| crystal | system | functional | remark | shift of the intensity-weighted mean energy of the oxygen K-edge absorption from the same atom's defect-free value, averaged across the 10 sites where the absorber is bound to 1 In and 3 Zn [eV] | O K-edge XAS centroid shift versus the same atom in the defect-free cell, averaged over 5 sites with 4 Zn neighbours [eV] |
|---|---|---|---|---|---|
| indium zinc oxide (amorphous, 1 In per 2 Zn) | O atom (of those within 4 Å) whose 1s level changes most at an O vacancy (charge +2) | LAK with a full core hole on r2SCAN geometries | such values missed their lab check; a learned potential made the glass; some sites aren't minima in HSE06; some sites include a lasting rearrangement of the glass | -0.23 | -0.15 |